Calculated properties

According to transition-state theory on optB88-vdW//r²SCAN+rVV10, the reaction [CH2O3S]H* + RuO4 → [CH2O3S]ORuO2(OH)* at a full inhibitor layer of methanesulfonic acid (bound by MeSO3H → CH3SO3* + ½ H2; 5.7 per nm²) on Ru(0001) (clean surface) (1.57 nm² supercell, gas pressure 10 Pa) (remark: not checked against measurements; each molecule is taken to wait as the bound ion; the adsorbed precursor is ionized, so this holds only at about one per cell; with estimated vibrations) has a lg(r_net / s⁻¹) per site, competing pathways excluded, T = 150 °C of -5.5, a lg(r_net / s⁻¹) per site, competing pathways excluded, T = 250 °C of -2.3 and a lg(r_net / s⁻¹) per site, competing pathways excluded, T = 350 °C of -0.8. At the transition-state theory on HSE06-D3(BJ)//r²SCAN+rVV10 level, the reaction O-[C3H9Si]* + Mo(NMe2)4 → O-Mo(NMe2)3* + [C3H9Si]NMe2 (Mo(NMe2)4 = tetrakis(dimethylamido)molybdenum) at a full inhibitor layer of (dimethylamino)trimethylsilane (bound by SiMe3(NMe2) + H* → SiC3H9* + C2H7N; 2.8 per nm²), less one molecule per cell, on non-crystalline SiO₂ with 4.1 surface OH groups per square nanometer (1.45 nm² supercell, gas pressure 10 Pa) (remark: not checked against measurements; from a constrained structure, not a true saddle; one patch of a glass that a learned potential made; the separated products may be too high; the slab has a lower form; with estimated vibrations) shows a lg(r_net / s⁻¹) per site, competing pathways excluded, T = 150 °C of -28.3, a lg(r_net / s⁻¹) per site, competing pathways excluded, T = 250 °C of -23.8 and a lg(r_net / s⁻¹) per site, competing pathways excluded, T = 350 °C of -20.8. At the transition-state theory on rev-vdW-DF2//r²SCAN+rVV10 level, the reaction C2H5S2* → C2H4S + S* + H* at a full inhibitor layer of 1,2-ethanedithiol (bound by ethanedithiol + NH2* → C2H5S2* + NH3; 3.4 per nm²) on amorphous Si₃N₄, surface groups: 4.3 NH₂/nm² + 4.3 NH/nm² (1.16 nm² supercell) (remark: r2SCAN+rVV10 missed its lab check on layers' densities and losses; its edge-sharing tetrahedra may be unusually reactive; one patch of a glass that a learned potential made; other bonds change too; the reference surface relaxed to a lower form; the slab has a lower form) shows a lg(r_net / s⁻¹) per site, competing pathways excluded, T = 150 °C of -11.2, a lg(r_net / s⁻¹) per site, competing pathways excluded, T = 250 °C of -6.7, a lg(r_net / s⁻¹) per site, competing pathways excluded, T = 350 °C of -3.6 and a lg(r_net / s⁻¹) per site, competing pathways excluded, T = 450 °C of -1.4. At the transition-state theory on rev-vdW-DF2//r²SCAN+rVV10 level, the reaction O-H* + Mo(PhEt)2 → O-Mo(PhEt)(PhEt·H)* (Mo(PhEt)2 = bis(ethylbenzene)molybdenum) at a full inhibitor layer of butylphosphonic acid (bound by BuPO3H2 + OH* → PC4H10O3* + H2O; 5.4 per nm²), less one molecule per cell, on non-crystalline Al₂O₃ with 7.2 surface OH groups per square nanometer (1.11 nm² supercell, gas pressure 10 Pa) (remark: not checked against measurements; crowded by its periodic images; from a constrained structure, not a true saddle; one patch of a glass that a learned potential made; the final products' energy is unknown; the reference layer relaxed to a lower form; the slab has a lower form; with estimated vibrations) shows a lg(r_net / s⁻¹) per site, competing pathways excluded, T = 150 °C of -98.1, a lg(r_net / s⁻¹) per site, competing pathways excluded, T = 250 °C of -79.8 and a lg(r_net / s⁻¹) per site, competing pathways excluded, T = 350 °C of -67.4. According to transition-state theory on HSE06-D3(BJ)//r²SCAN+rVV10, the reaction Hf(NMe2)4 → HfC8H24N4(H)* (in which the surface's O-H bond parts, with what it took from the surface in brackets; Hf(NMe2)4 = tetrakis(dimethylamido)hafnium) at a full inhibitor layer of methanethiol (bound by MeSH + OH* → CH3S* + H2O; 3.3 per nm²), less one molecule per cell, on non-crystalline HfO₂ with 6.7 surface OH groups per square nanometer (1.19 nm² supercell, gas pressure 10 Pa) (remark: not checked against measurements; one patch of a glass that a learned potential made; the product can fall back, so it assumes a further step that takes 1 s; with estimated vibrations) has a lg(r_net / s⁻¹) per site, competing pathways excluded, T = 150 °C of 1.1, a lg(r_net / s⁻¹) per site, competing pathways excluded, T = 250 °C of -3.1 and a lg(r_net / s⁻¹) per site, competing pathways excluded, T = 350 °C of -6.0.